According to DFT (PBEsol), H interstitial segregant at the (114)[1-10] symmetrical tilt grain boundary in C11b-type MoSi<sub>2</sub> (areal solute density 1/0.81 nm⁻²) (remark: not checked against measurements) has an E<sub>seg</sub> at the most stable site, relative to a bulk MoSi<sub>2</sub> interstitial site (negative = bound) of -0.90 eV.